{"compound": "Hf", "space_group": "P6_3/mmc, hexagonal", "system": "H_i diffusion, H in 3-fold Hf coordination at the rate-determining saddle point for three-dimensional diffusion", "method": "DFT-r2SCAN", "H Bader charge [e]": -0.82, "V_Bader(H) [Å^3]": 6.1}
{"compound": "clean (0001) surface of ruthenium", "system": "inhibitor layer of aniline (bound by aniline → C6H6N* + ½ H2), 1.57 nm² periodic slab model", "method": "r2SCAN+rVV10", "remark": "this method missed its lab check on layers' densities and losses", "saturation density of molecules, until sites are exhausted or further molecules bind over 2.0 eV more weakly than the first [molecules per nm²]": 1.9}
{"compound": "thermal ALD of NiSi on Ni/Si-terminated NiSi(111) from Ni(acac)2, then SiH3CH3", "system": "doses: 10 Pa for 2 s then 100 Pa for 10 s, with 5 s purges, acac: acetylacetonate", "method": "a mean-field microkinetic model on rev-vdW-DF2 (worse than guessing on published processes)", "remark": "this model missed its lab check; growth from the precursor alone may be false; the model has no sink for the precursor's carbon, so any that stays limits growth; saturation is unsure, as dense layers rebuild the surface; no growth of NiSi, with solid C favoured; that may be false, as this functional puts deposition too far uphill; not yet steady", "net Ni gain per ALD cycle at a substrate temperature of 300 °C [atoms/nm²]": 0.00, "net Si gain per ALD cycle at a substrate temperature of 300 °C [atoms/nm²]": 0.060}
{"compound": "SiHBr adsorbate on a Mo/Si-terminated (110) slab of tetragonal MoSi2", "method": "rev-vdW-DF2", "remark": "some starts fell apart, so it may be short-lived", "net Bader charge of the adsorbate [e]": -0.44, "adsorbate-induced work function change, one adsorbate per 1.25 nm² [eV]": 0.22, "largest harmonic frequency of the adsorbed species [cm⁻¹]": 1496}
{"compound": "indium gallium oxide (amorphous, 1 In per 2 Ga)", "system": "O atom (neighbours Ga at 1.83 Å (which has 4 O), In at 2.09 Å (5 O), In at 2.23 Å (6 O); 2.51 Å from the defect) at an O vacancy holding two H (charge +1; as H2; the missing O was bonded to 4 Ga; nearest metals Ga at 1.9 Å, Ga at 2.2 Å, Ga at 2.3 Å, Ga at 2.3 Å and Ga at 3.3 Å)", "method": "DFT-r2SCAN", "remark": "a learned potential made the glass; this form is never the stable one in HSE06", "Ns↑ − Ns↓ in the atom's PAW sphere [electrons]": 0.006, "p-orbital spin population in the atom's PAW sphere [electrons]": 0.043}
{"compound": "amorphous Al2O3 with 7.2 OH groups/nm²", "system": "Ti atom (bonded to 4 Cl, and to 2 O of the surface) of intact adsorbed TiCl4, θ = 0.90 nm⁻²", "method": "r2SCAN on r2SCAN+rVV10 geometries", "remark": "one small patch, and a learned potential made the glass; the surface is metastable, as it has a lower form", "Bader atomic charge q(Ti) in the electronic ground state [e]": 2.11}
{"compound": "cubic BP", "system": "H interstitial, q = -1, defect density 1×10²⁰ cm⁻³, without phonon-carrier scattering", "method": "PBEsol (partly with r2SCAN force constants) + T-matrix and Boltzmann transport", "remark": "the same calculation in r2SCAN missed its lab check on dopants that give free carriers; from a small supercell, whose images affect the defect strongly", "mean defect-induced phonon scattering rate at 1.5 THz [ns⁻¹]": 0.011, "mean defect-induced phonon scattering rate at 2 THz [ns⁻¹]": 0.037, "mean defect-induced phonon scattering rate at 3 THz [ns⁻¹]": 0.22, "mean defect-induced phonon scattering rate at 4 THz [ns⁻¹]": 1.0, "mean defect-induced phonon scattering rate at 6 THz [ns⁻¹]": 70, "mean defect-induced phonon scattering rate at 8 THz [ns⁻¹]": 76}
{"compound": "TiSi2", "space_group": "Fddd, orthorhombic", "system": "substitutional Mn impurity at the Ti site", "method": "RPBE on r2SCAN geometries", "remark": "not checked against measurements", "heat of solution of manganese (references: bulk Mn and bulk Ti) [eV]": 1.08}
{"compound": "clean (111) surface of copper", "system": "tricarbonyl(trimethylenemethane)ruthenium adsorbed on a full inhibitor layer of ethanethiol (bound by EtSH → C2H5S* + ½ H2; 6.1 per nm²), 1.48 nm² periodic slab model", "method": "r2SCAN+rVV10", "remark": "not checked against measurements", "adsorption energy of the intact molecule, negative when bound [eV]": -0.33}
{"compound": "gas-phase dissociative ionization e⁻ + InH2(tBu) → InH(tBu)⁺ + H + 2 e⁻", "method": "CCSD(T)//ωB97X-D3(BJ)", "remark": "not checked against measurements", "thermochemical threshold Eth(0 K) [eV]": 8.96}
{"compound": "rhombohedral LaAlO3", "space_group": "R-3c", "system": "interstitial Ti, with the pure elements as reservoirs", "method": "rev-vdW-DF2 with HSE06 band edges", "remark": "a lower state may be missing; the guest may have taken a host atom's site; not checked against measurements", "formation energy ΔEf with the Fermi level at the center of the bandgap [eV]": 4.15, "stable charge state q at midgap EF [e]": 4}
{"compound": "chlorine-passivated Si(100)-2×1 surface with one chlorine atom on each dimer atom", "system": "etch step (*Si)2(*SiCl)SiCl + Br2(g) → (*Si)2SiBrCl + *SiBrCl (Br2 breaking the Si-Si dimer bond), lateral cell size: 1.18 nm²", "method": "HSE06-D3(BJ)//r2SCAN+rVV10", "remark": "a ligand bridges two atoms, which the equation doesn't show; its k-points omit Γ, so the gap may be too wide", "calculated E_gap (thin slab, incl. surface states, products adsorbed) [eV]": 1.88}
{"compound": "ZrHfO4", "space_group": "P-1, triclinic", "system": "N interstitial, chemically ordered alloy", "method": "DFT-HSE06", "remark": "a lower state may be missing; a further charge may be stable; this method missed its lab check", "highest stable charge state [e]": 3}
{"compound": "amorphous 5:1:6 indium-gallium-zinc oxide", "system": "Zn atom (neighbours O at 1.87, 1.89 and 1.99 Å; nearest metal Zn at 2.66 Å; 2.62 Å from the defect) at an O vacancy (charge +2; the missing O was bonded to 2 In and 2 Zn; nearest metals In at 2.5 Å, Zn at 2.6 Å, Zn at 2.6 Å, Zn at 2.6 Å and In at 2.7 Å)", "method": "LAK ΔSCF on r2SCAN geometries", "remark": "not checked against measurements; a learned potential made the glass; without the cell's charged background, about 0.2 eV higher per unit of positive charge", "Zn 2p binding energy relative to the average for zinc in the defect-free film [eV]": 0.91}
{"compound": "In2O3 (space group Ia-3) with 6.25% of the In atoms replaced by W (1.9×10²¹ cm⁻³)", "system": "uncharged dopants in a regular array, each next to 6 oxygen atoms, r2SCAN lattice as before doping, point symmetry 2 at the dopant, SOC ignored", "method": "DFT-r2SCAN", "remark": "not checked against measurements; another form is close in energy, and other methods may prefer it", "doping-induced valence band edge shift (aligned at the host cores) [eV]": -0.131, "unfolded spectral weight of the valence band maximum [%]": 87, "W-projected weight of the valence-band edge [%]": 0.2, "VBM spin splitting (minority − majority) [eV]": 0.023, "doping-induced conduction band edge shift (aligned at the host cores) [eV]": 0.031, "spectral weight retained by the conduction band edge [%]": 98}
{"compound": "Al substituting for Zr at the 180° domain wall on (100) in ferroelectric orthorhombic (Pca2_1) ZrO2", "system": "with the tetragonal pattern reversed and the polar layers in register, charge -1, defect at (0, 0, 0) of the non-polar parent's cell, one defect per 51 Å² of wall, wall moving with oxygen crossing the cation plane", "method": "r2SCAN on r2SCAN+rVV10 geometries", "remark": "not checked against measurements; the wall slides freely from some places; uncorrected for its images' field, which can attract the wall", "Ea for domain-wall motion past the defect (overall, easy direction) [eV]": 0.300, "overall energy barrier for the domain wall to pass the defect, harder direction [eV]": 0.462}
{"compound": "Si in place of one Ir atom 1.8 Å below the Ir(100) surface", "method": "rev-vdW-DF2", "remark": "this method missed its lab check on pure metals; the real surface reconstructs, unlike this one", "Si_Ir defect formation energy with chemical potentials from solid Si and solid Ir [eV]": -0.43, "segregation energy E_seg with respect to the same type of site at a depth of 3.8 Å (negative if this site is favoured) [eV]": -0.30}
{"compound": "monoclinic ZrO2", "space_group": "P2_1/c, monoclinic", "system": "substitutional vanadium impurity at the Zr site", "method": "DFT-r2SCAN", "shortest V–O bond length, q = -2 [Å]": 2.01, "off-centre displacement of the V atom at charge -2 [Å]": 0.23}
{"compound": "isolated neutral S–Zn atom pair", "system": "best candidate found for the electronic ground state", "method": "scalar-relativistic r2SCAN", "energy separation of the two lowest-lying electronic configurations found at an internuclear distance of 0.4 Å [eV]": 0.95, "energy separation of the two lowest-lying electronic configurations found at an internuclear distance of 0.45 Å [eV]": 0.47, "energy separation of the two lowest-lying electronic configurations found at an internuclear distance of 2 Å [eV]": 0.49}
{"compound": "wurtzite-type Al0.75Sc0.25N containing Si at 6.25% of cation sites and charge-balancing cation vacancies at 2.08% of cation sites", "system": "(0001) growth plane, +1% biaxial strain, disorder represented by a single quasi-random Al32Sc12Si3N48 supercell", "method": "r2SCAN+rVV10", "remark": "not checked against measurements", "low-frequency dielectric constant for E ⊥ c, clamped cell": 9.41, "c-axis static dielectric constant, strain-clamped": 12.83}
{"compound": "gas-phase EI fragmentation pathway TaCl5(OH2) + e⁻ → TaCl4(OH2) + Cl⁺ + 2e⁻", "method": "ωB97M-V//ωB97X-D3(BJ)", "remark": "not checked against measurements", "thermochemical threshold Eth(0 K) [eV]": 16.53}
{"compound": "gas-phase reaction SnMe2 → SnMe + Me", "method": "ωB97M-V//PBE0-D3(BJ)", "remark": "spin-orbit coupling is treated only roughly", "enthalpy of bond dissociation at 298 K [kJ mol⁻¹]": 230.8, "Gibbs free energy of reaction at 298 K and 1 bar [kJ mol⁻¹]": 191, "Gibbs free energy of reaction at 500 K and 1 bar [kJ mol⁻¹]": 162, "Gibbs free energy of reaction at 700 K and 1 bar [kJ mol⁻¹]": 133}
{"compound": "a-InGaZnO4 obtained at a quenching rate of 3 K ps⁻¹", "system": "O atom (bonded to 1 In and 2 Ga at 1.86 to 2.12 Å), quenched structure 3, no defects", "method": "DFT-r2SCAN", "remark": "such values missed their lab check; a learned potential made the glass", "¹⁷O quadrupolar coupling constant C_Q [MHz]": 4.91, "electric field gradient asymmetry parameter": 0.62}
{"compound": "transition state in the aqueous oxidation of the Si-H bond of Si(SiH3)3-H (a cluster model of silicon) by H2SO5", "system": "3 further explicit waters, etchant at 1 mol/L, its parts already together, one-step oxidation; at this point: Si-O forms, H-O forms, Si-H breaks, O-O breaks and H transfer", "method": "ωB97M-V/SMD//B3LYP-D4", "remark": "probably too high, as this functional overestimates saddles with a long O-O bond", "Wiberg bond index of the Si–H bond to the leaving group": 0.65, "central Si atomic charge (IAO) [e]": 0.04, "q_IAO(leaving H) [e]": 0.01, "WBI(Si–O, forming)": 0.11}